Q: What does vdW-DF-C09 give for C2 Co1 N2 S2 (P-1, #2) (remark: doubtful: the gap is so narrow that the bands may be inverted)?
A: The me* is 1.80 m_0.

Task: estimate the MGGAC result for O6 Pb1 Si1 Te1 (P312, #149).
Answer: me* 0.49 m_0

Q: What does r2SCAN meta-GGA give for B2CTe (I-42d)?
A: The me* is 0.26 m_0.

Task: estimate the DFT (PBEsol) result for Be2Zn2SeS3 (Cm) (remark: doubtful).
Answer: me* 0.40 m_0

Q: What does PBEsol+U give for Hf1 Mg1 O4 Zn1 (Cm, #8)?
A: The me* is 0.41 m_0.

Q: What does DFT-LDA give for KRhS2 (P-3m1)?
A: The me* is 0.41 m_0.

Task: estimate the r2SCAN meta-GGA result for In5Ga2P3As4 (R3m) (remark: doubtful: the gap is so narrow that the bands may be inverted).
Answer: me* 0.04 m_0

Task: estimate the HLE16 result for Bi1 Ca4 I1 Se2 (I4/mmm, #139).
Answer: me* 0.48 m_0

Task: estimate the DFT (PBEsol) result for CaInGaTe4 (I-4).
Answer: me* 0.22 m_0

Q: What does DFT (PBEsol) give for SrPdO3 (P63mc)?
A: The me* is 1.80 m_0.

Q: What does r2SCAN meta-GGA give for ordered Cs0.5K0.5CaAs (P4mm, #99)?
A: The me* is 0.27 m_0.

Q: What does DFT (PBEsol) give for Lu1 O3 Y1 (P2/m, #10)?
A: The me* is 0.48 m_0.

Q: What does DFT (PBEsol) give for Mg4ZnSe5 (I-4m2)?
A: The me* is 0.17 m_0.

Task: estimate the EV93 result for Ba1 Cd1 Mo1 O6 Sr1 (F-43m, #216).
Answer: me* 2.13 m_0

Task: estimate the HSE12s result for Al5PAs2Sb2 (Imm2).
Answer: me* 0.27 m_0

Task: estimate the DFT (PBEsol) result for Ge1 N2 Sr1 (I-42d, #122).
Answer: me* 0.28 m_0